compound, system, method, remark, result
gaseous V(NtBu)Cl3, name: (tert-butylimido)trichlorovanadium, r2SCAN-D4//ωB97X-D3(BJ), not checked against measurements, vertical electron affinity 1.83 eV
gaseous V(iPr)Cl3, name: trichloro(isopropyl)vanadium, CCSD(T)//ωB97X-D3(BJ), not checked against measurements, vertical electron affinity 2.61 eV; adiabatic electron affinity 3.08 eV
gaseous Fe(CO)3(OH2), name: aquatricarbonyliron, B2GP-PLYP-D3(BJ)//ωB97X-D3(BJ), "not checked against measurements; spin-contaminated; this method's vertical and adiabatic electronic energies are in an impossible order, so at least one is poor", vertical electron affinity 0.34 eV